Calculated properties

formula & space group & system & method & result \\
\hline
hexagonal Ta$_{2}$CrB$_{6}$ & P6/mmm & P$_{B}$ (site 1 of 2), substitution level 1/24 & PBEsol+DMFT & long-time d-shell moment in the paramagnet (maximum over sites) 1.510 μB; max. instantaneous d moment 2.379 μB \\
Pt$_{2}$Cu & - & film with its surfaces parallel to the (001) planes, about 11 Å thick, with palladium in place of the outermost platinum & PBEsol+DMFT & long-time d-shell moment in the paramagnet (maximum over sites) 0.040 μB; max. instantaneous d moment 0.573 μB; quasiparticle mass enhancement 1/Z 1.013 \\
tetragonal Cu$_{3}$AlS$_{4}$ & I$\bar{4}$2m & - & PBEsol+DMFT & long-time d-shell moment in the paramagnet (maximum over sites) 0.037 μB; max. instantaneous d moment 0.487 μB \\
tetragonal MnZnCr$_{4}$S$_{8}$ & I$\bar{4}$m2 & - & PBEsol+DMFT & long-time d-shell moment in the paramagnet (maximum over sites) 4.694 μB; max. instantaneous d moment 4.729 μB \\
VW2TaS8 & P3m1 & neutral V interstitial, 36-atom cell & PBEsol+DMFT & long-time d-shell moment in the paramagnet (maximum over sites) 3.387 μB; max. instantaneous d moment 3.501 μB \\
tetragonal Ti$_{5}$WMn$_{4}$ & P4/mmm & - & PBEsol+DMFT & long-time d-shell moment in the paramagnet (maximum over sites) 0.504 μB; max. instantaneous d moment 1.986 μB; quasiparticle mass enhancement 1/Z 1.362 \\
rhombohedral YCo$_{2}$Zn & R3m & neutral Zn$_{Co}$ (site 1 of 2), cell size N$_{atoms}$ = 32 & PBEsol+DMFT & long-time d-shell moment in the paramagnet (maximum over sites) 0.617 μB; max. instantaneous d moment 1.502 μB \\
cubic Rb$_{2}$MgMnF$_{6}$ & Fm$\bar{3}$m & In$_{Mg}$, substitution level 1/4 & PBEsol+DMFT & long-time d-shell moment in the paramagnet (maximum over sites) 4.925 μB; max. instantaneous d moment 4.932 μB \\
rhombohedral Mn$_{3}$Sn$_{2}$Se$_{2}$ & R$\bar{3}$m & - & PBEsol+DMFT & long-time d-shell moment in the paramagnet (maximum over sites) 2.231 μB; max. instantaneous d moment 2.770 μB \\
tetragonal MnFeCo$_{2}$ & I$\bar{4}$m2 & Ni$_{Co}$ (site 2 of 2), x_Ni = 10% & PBEsol+DMFT & long-time d-shell moment in the paramagnet (maximum over sites) 1.590 μB; max. instantaneous d moment 2.544 μB \\
Ba2SrRuSb2O6 & P-3m1 & - & PBEsol+DMFT & long-time d-shell moment in the paramagnet (maximum over sites) 0.006 μB; max. instantaneous d moment 1.001 μB; quasiparticle mass enhancement 1/Z 1.034 \\
alpha-V2O5 & Pmmn & - & PBEsol+DMFT & long-time d-shell moment in the paramagnet (maximum over sites) 0.054 μB; max. instantaneous d moment 1.463 μB \\